| Compound | Space group | Functional | Result |
|---|---|---|---|
| BiP2O7 | P21/c | r2SCAN | P–O nearest-neighbor distance 1.52 angstrom; Bi–O nearest-neighbor distance 2.21 angstrom |
| Ti2VPt | Ama2 | r2SCAN | volume 15 Å^3/atom |
| BaReH9 (barium nonahydridorhenate) | Cmcm | r2SCAN | 5p orbital population per Ba atom (occupied states) 6.0; occupied Ba 5p band centre relative to the VBM -10.89 eV; 5d orbital population per Re atom (occupied states) 6.1; occupied Re 5d band centre relative to the VBM -1.68 eV; 1s orbital population per H atom (occupied states) 1.2; occupied H 1s band centre relative to the VBM -1.73 eV |
| C16H20N2OS | P-1 | r2SCAN+rVV10 shifted to the HSE06 gap | direct-transition absorption onset at α = 1 × 10⁴ cm⁻¹ 4.15 eV; theoretical energy difference ΔE (absorption onset minus band gap) 0.09 eV; direct-transition absorption onset at α = 10 × 10⁴ cm⁻¹ 4.15 eV; coefficient of direct absorption for 589 nm light 0.00 per μm; η_max of an ideal 0.5 μm thick solar cell (direct transitions only) 0.0 % |